r2SCAN predicts that TiCo (Pm-3m) ((001) biaxial strain, ε = +0.75%) has a lowest optical phonon at the zone centre (negative if imaginary) of 239.7 cm⁻¹.
PET-MAD-S 1.6 (machine-learned potential) gives Ti$_2$NbVSi$_4$ (Pmmm) a lowest optical phonon at the zone centre (negative if imaginary) of -47.39 cm⁻¹.
MACE-MPA-0 (machine-learned potential) predicts that LaYH$_6$O$_6$ (P-6) has a lowest optical phonon at the zone centre (negative if imaginary) of 101.0 cm⁻¹.
r2SCAN predicts that CdZnTe2 (P3m1) has a lowest optical phonon at the zone centre (negative if imaginary) of 34.40 cm⁻¹.
r2SCAN gives a sheet of AlCl3 a lowest optical phonon at the zone centre (negative if imaginary) of 116.1 cm⁻¹.
PET-OMat-S (machine-learned potential) predicts that Ni$_7$Si$_4$ (P-6m2) has a lowest optical phonon at the zone centre (negative if imaginary) of 62.40 cm⁻¹.
PET-OMat-S+D3(BJ) (machine-learned potential) gives Cd$_2$SeTe (R3m) a lowest optical phonon at the zone centre (negative if imaginary) of 24.43 cm⁻¹.
rVV10 gives WMo3O12 (Pm) (+2.4% biaxial strain in the (001) plane) a lowest optical phonon at the zone centre (negative if imaginary) of 48.67 cm⁻¹.